## Si(001)-(2×1) slab with the remaining surface sites passivated by hydrogen, gain peak (mostly the symmetric Sn-H stretch of SnH3 bonded to Ge) in the infrared difference spectrum (after less before, reacting groups only, field normal to the surface, 20 cm-1 line width) of the step SnH4(g) → SnH3* + H* (at the two atoms of one dimer (bare Ge and bare Ge)), 2.4 nm² cell
r²SCAN+rVV10 results
remark: the product may have lower forms
harmonic vibrational wavenumber ν̃: 1900 1/cm